formula  symmetry  method  remark  highest-frequency Γ mode without LO–TO splitting [cm⁻¹]
CuNb  Pm-3m  DFT-LDA  without LO-TO splitting  165
AsKLiRb  P21/m  PET-OMat-S (machine-learned potential)  without LO-TO splitting  460